DFT results

According to r²SCAN, GaN (P63mc, no. 186) (B4 structure, biaxial tension with εxx = εyy and σzz = 0, z ⊥ (0001)) has an interatomic distance of the most elongated Ga-N neighbor pair at 0% applied biaxial strain of 1.949 Å, an interatomic distance of the most elongated Ga-N neighbor pair at 0.8% applied biaxial strain of 1.958 Å, an interatomic distance of the most elongated Ga-N neighbor pair at 2% applied biaxial strain of 1.973 Å, an interatomic distance of the most elongated Ga-N neighbor pair at 4% applied biaxial strain of 2.001 Å, an interatomic distance of the most elongated Ga-N neighbor pair at 6% applied biaxial strain of 2.029 Å and an interatomic distance of the most elongated Ga-N neighbor pair at 8% applied biaxial strain of 2.058 Å.